Simulation summary

Al₂AsP in No. 160 (+0.75% isotropic strain within the (0001) plane) was studied in HSE06@PBE, where its calculated direct gap Eg,dir equals 2.789 eV.